Calculated properties

Task: estimate the ωB97M-V//PBE0-D3(BJ) result for gaseous TaI4.
Answer: ground-state spin multiplicity 2

Q: What does ωB97M-V//PBE0-D3(BJ) give for gaseous AlCl?
A: The ground-state spin multiplicity is 1.

Task: estimate the ωB97M-V//ωB97X-D3(BJ) result for gaseous ReI (name: rhenium monoiodide) (remark: a ground state's spin is unsure).
Answer: ground-state spin multiplicity 7

Q: What does ωB97M-V//ωB97X-D3(BJ) give for gaseous BiBr2⁻ (anion of: bismuth dibromide)?
A: The ground-state spin multiplicity is 3.

Q: What does ωB97M-V//ωB97X-D3(BJ) give for gaseous TeF3⁻ (anion of: tellurium trifluoride)?
A: The ground-state spin multiplicity is 1.

Task: estimate the ωB97M-V//ωB97X-D3(BJ) result for gaseous SnCl2(OMe)⁺ (cation of: dichloro(methoxo)tin).
Answer: ground-state spin multiplicity 1

Q: What does ωB97M-V//ωB97X-D3(BJ) give for gaseous HfCp(OH) (name: (cyclopentadienyl)(hydroxo)hafnium) (remark: spin-contaminated)?
A: The ground-state spin multiplicity is 1.

Task: estimate the ωB97M-V//PBE0-D3(BJ) result for gaseous PbCl3.
Answer: ground-state spin multiplicity 2

Task: estimate the ωB97M-V//PBE0-D3(BJ) result for gaseous HfF (remark: spin-orbit coupling is treated only roughly).
Answer: ground-state spin multiplicity 2

Q: What does ωB97M-V//ωB97X-D3(BJ) give for gaseous MoCl(NH2)⁻ (anion of: amidochloromolybdenum) (remark: a ground state's spin is unsure)?
A: The ground-state spin multiplicity is 6.

Task: estimate the ωB97M-V//ωB97X-D3(BJ) result for gaseous Hf(OEt)⁺ (cation of: ethoxohafnium).
Answer: ground-state spin multiplicity 1

Task: estimate the ωB97M-V//PBE0-D3(BJ) result for gaseous Cu(hfac)2(CO) (hfac: hexafluoroacetylacetonato).
Answer: ground-state spin multiplicity 2

Task: estimate the ωB97M-V//ωB97X-D3(BJ) result for gaseous Te(vinyl)⁺ (cation of: vinyltellurium).
Answer: ground-state spin multiplicity 3

Task: estimate the ωB97M-V//ωB97X-D3(BJ) result for gaseous AsS2⁻ (anion of: arsenic disulfide).
Answer: ground-state spin multiplicity 1

Task: estimate the ωB97M-V//ωB97X-D3(BJ) result for gaseous VF (name: vanadium monofluoride).
Answer: ground-state spin multiplicity 5

Q: What does ωB97M-V//ωB97X-D3(BJ) give for gaseous ZrClI (name: chloroiodozirconium)?
A: The ground-state spin multiplicity is 3.